Calculated properties

| crystal | symmetry | case | method | result |
|---|---|---|---|---|
| tetragonal Co2NiSi6 | #139 | - | DFT-PBE | lattice constant a 3.799 Å; lattice constant c 16.14 Å; density 4.921 g/cm³; mean distance to the nearest neighbour 2.314 Å; shortest distance between two atoms 2.301 Å |
| Sb4Te5Se | Pm | P substituting for Te (site 5 of 5), 20% P | PBE+D3(BJ) | lattice constant a 7.471 Å; lattice constant b 4.109 Å; lattice constant c 9.609 Å; mean distance from the doped site to its 6 nearest neighbours 2.911 Å; change in volume per atom -6.984 % |
| orthorhombic Sc4Al3N7 | #71 | C_N (next to 6 Al), dopant: C, 7.14% | DFT-PBEsol | lattice constant a 3.039 Å; lattice constant b 4.386 Å; lattice constant c 21.25 Å; mean distance from the doped site to its 6 nearest neighbours 2.130 Å; change in volume per atom 1.064 % |
| orthorhombic Na3CuO2 | #72 | - | DFT-PBEsol | lattice constant a 5.276 Å; lattice constant b 10.44 Å; lattice constant c 5.922 Å |
| trigonal MoAlSi | #153 | - | DFT-PBEsol | lattice constant a 4.717 Å; lattice constant c 6.574 Å |
| hexagonal ordered InSe0.5S0.5 | #187 | I_Se, substituted fraction x = 1/8 | PBE+D3(BJ) | lattice constant a 3.979 Å; lattice constant c 16.44 Å; mean distance from the doped site to its 3 nearest neighbours 3.002 Å; change in volume per atom 1.678 % |
| cubic In3GaBr3 | #221 | Al_Ga, substituted fraction x = 1/4 | DFT (r2SCAN) | lattice constant a 5.926 Å; mean distance from the doped site to its 6 nearest neighbours 2.974 Å; change in volume per atom 0.161 % |
| CuAu-type CuInS2 | - | Ni_Cu, substituted fraction x = 1/8 | DFT-PBEsol | lattice constant a 3.890 Å; lattice constant c 5.467 Å; mean distance from the doped site to its 4 nearest neighbours 2.214 Å; change in volume per atom -0.406 % |
| trigonal CdMg3S3Te | #156 | - | DFT (r2SCAN) | lattice constant a 4.187 Å; lattice constant c 13.60 Å |
| WZrS3Se | - | two-dimensional crystal | DFT-PBEsol | lattice constant a 3.330 Å; lattice constant b 5.892 Å; mean distance to the nearest neighbour 2.457 Å; height between the outermost atoms 3.301 Å; mean distance from Se to its 3 nearest neighbours 2.613 Å |
| trigonal In3GaTeSe3 | #156 | - | PBE+D3(BJ) | lattice constant a 4.050 Å; lattice constant c 16.59 Å |
| trigonal In2BAs3 | #156 | - | DFT-PBEsol | lattice constant a 4.001 Å; lattice constant c 10.05 Å; density 5.544 g/cm³; mean distance to the nearest neighbour 2.359 Å; shortest distance between two atoms 2.048 Å |